We ran r²SCANh on monoclinic AlGaN2 [Cm, no. 8] and found that its computed direct gap Eg,dir is 4.186 eV. We ran HSE06 hybrid DFT on monoclinic Sr3Ba3Te2Se4 [C2, no. 5] and found that its computed direct gap Eg,dir is 2.889 eV. When cubic GaRhFeZr [F-43m, no. 216] (under biaxial strain of -0.75% in the (001) plane) is calculated with HSEsol (remark: doubtful), the computed direct gap Eg,dir is 0.745 eV. When FrCs2I2Br [Cm] is calculated with HSE06 hybrid DFT, the computed direct gap Eg,dir is 4.736 eV. We ran TASK on 2H-SnS2 [P-3m1, no. 164] (under uniaxial strain of +2.4% in the [11-20] direction) and found that its computed direct gap Eg,dir is 2.634 eV. As measured, unstrained SnS2 (CdI2 type, P-3m1) has a smallest direct gap of 2.88 eV (single crystal, forbidden direct transitions, optical absorption). When Ga2O3 [R-3] is calculated with GW (G0W0 from HSE06), the computed direct gap Eg,dir is 5.665 eV. In experiments on Ga2O3 (β, monoclinic, C2/m), the smallest direct gap is 4.76 eV. When trigonal CdScNaF6 [P3, no. 143] is calculated with MGGAC, the computed direct gap Eg,dir is 6.432 eV. When monoclinic GeFBr [C2/m, no. 12] is calculated with HSE06 hybrid DFT, the computed direct gap Eg,dir is 3.732 eV. When rhombohedral Zn4CdO5 [R3m, no. 160] (biaxially strained by +3% in the (0001) plane, cell otherwise fixed) is calculated with HSE06 hybrid DFT, the computed direct gap Eg,dir is 1.754 eV, the ΔE vs. the undeformed cell is 19.77 meV atom⁻¹ and the average in-plane normal stress (+ tensile, − compressive) is 7.793 GPa. We ran B3PW91 on Ga2Al2Te5Se [Cm] and found that its computed direct gap Eg,dir is 1.847 eV. When rhombohedral ZnCdLi2As2 [R3m, no. 160] (constrained to the Li2CdZnP2 lattice) is calculated with M06-SX, the computed direct gap Eg,dir is 1.536 eV. When tetragonal InHg2CuSe4 [I-4, no. 82] (under biaxial strain of +1% in the (001) plane) is calculated with HSE06 hybrid DFT, the computed direct gap Eg,dir is 0.242 eV, the ΔE vs. the undeformed cell is 1.092 meV atom⁻¹ and the average in-plane normal stress (+ tensile, − compressive) is 0.623 GPa. We ran HLE17 on Ba2HfZrO6 [P4/mmm] and found that its computed direct gap Eg,dir is 3.802 eV. When monoclinic Al2SSe2 [Cc, no. 9] (under biaxial strain of +1% in the (010) plane) is calculated with r2SCAN meta-GGA, the computed direct gap Eg,dir is 3.188 eV. We ran B3PW91 on rhombohedral HgCd3Te4 [R3m, no. 160] (under uniaxial strain of +2.25% in the [1-100] direction) and found that its computed direct gap Eg,dir is 1.060 eV. Measurements on Cd0.75Hg0.25Te (alloy, F-43m) find an optical gap of 1.03 eV (film, electrodeposited, annealed at 300 C, optical absorption). When hexagonal ScRbTe2 [P63/mmc, no. 194] (biaxially strained by +1.6% in the (0001) plane, cell otherwise fixed) is calculated with DD-PBE0, the computed direct gap Eg,dir is 2.335 eV. We ran HSE06 hybrid DFT on orthorhombic GeSiO4 [Cmmm, no. 65] (at p = 9 GPa) and found that its computed direct gap Eg,dir is 5.714 eV. When Rb3NbO4 [Imm2] is calculated with DFT (PBEsol), the computed direct gap Eg,dir is 3.050 eV. We ran HSE06 hybrid DFT on 6H-SiC [P63mc, no. 186] (under biaxial strain of +2% in the (11-20) plane) and found that its computed direct gap Eg,dir is 4.003 eV. When unstrained SiC (cubic, F-43m) is measured, the smallest direct gap is 6.0 eV (300 K). When orthorhombic Ag2Se [Cmcm, no. 63] is calculated with GW (G0W0 from r²SCAN), the computed direct gap Eg,dir is 1.217 eV. Experimentally, Ag2Se (P212121) has a band gap of 0.08 eV (293 K). When trigonal Sc2CH2 [P-3m1, no. 164] (constrained to the Sc2CF2 lattice) is calculated with HISS, the computed direct gap Eg,dir is 1.952 eV. When HfSSe [P3m1] (at 1.5 GPa) is calculated with r²SCANh, the computed direct gap Eg,dir is 1.907 eV. When trigonal SnHf2SSe5 [P3m1, no. 156] (+2.4% [11-20] uniaxial strain, lateral dimensions fixed) is calculated with RS-DDH, the computed direct gap Eg,dir is 1.788 eV. We ran vdW-DF-cx on tetragonal RbCsH2I4 [I422, no. 97] and found that its computed direct gap Eg,dir is 4.175 eV.